Computed values

HgGeNAs (space group #156), on the lattice of HgSiNAs by MS2 -> theoretical band gap 0.0 eV
half-Heusler TiCoAs, at 10 GPa by LDA -> theoretical smallest direct gap 2.188 eV